The reaction O-BCl2* + H → O-BCl* + HCl (ligand's removal by a hydrogen atom; following O-H* + BCl3 → O-BCl2* + HCl; the grafted B is bonded to one O of the surface) on low-cristobalite SiO₂(101) with 4.9 single silanol groups per square nanometre (1.63 nm² simulation cell) was studied in r2SCAN+rVV10, where its R(H-Cl) in the transition-state geometry, new bond equals 1.42 Å, its d(B–Cl) at the TS (bond cleaved) equals 2.09 Å and its lower bound on the imaginary mode frequency at the first-order saddle point equals 316 1/cm.